Simulation summary

Compound & Space group & Case & Functional & Result \\
\hline
orthorhombic YbCl$_{2}$ & Pnnm, no. 58 & at the lattice parameters of YbBr$_{2}$ & hybrid DFT (HSE06) & mean distance to the nearest neighbour 2.819 Å; mean distance from the Cl site to its 3 nearest neighbours 2.862 Å \\
cadmoselite (CdSe) & - & shear strain of +4.5% between the [0001] and [11$\bar{2}$0] directions & hybrid DFT (HSE06) & mean distance to the nearest neighbour 2.655 Å; shortest distance from Se to its first shell of neighbours 2.655 Å; longest distance from Se to its first shell of neighbours 2.666 Å \\
cubic Cs$_{2}$RbAgF$_{6}$ & Fm$\bar{3}$m, no. 225 & at the lattice parameters of Cs$_{2}$RbCuF$_{6}$ & DFT (r2SCAN) & mean distance to the nearest neighbour 2.335 Å; mean distance from the Ag site to its 6 nearest neighbours 2.055 Å \\
monoclinic Cu$_{2}$SiSe$_{3}$ & Cc, no. 9 & (100)-plane biaxial strain: +4.5%, cell clamped out of plane & DFT (r2SCAN) & mean distance to the nearest neighbour 2.370 Å; shortest distance from Se to its first shell of neighbours 2.282 Å; longest distance from Se to its first shell of neighbours 2.567 Å \\